We ran HSEsol on zinc zirconium titanium oxide (Zn2ZrTiO6) (C2/m, No. 12) (biaxially strained by -2% in the (001) plane) and found that its calculated VBM–CBM gap is 3.8 eV.
We ran GW (G₀W₀@PBE) on ordered W0.5Mo0.5Te2 (P-6m2, No. 187) and found that its calculated VBM–CBM gap is 1.1 eV.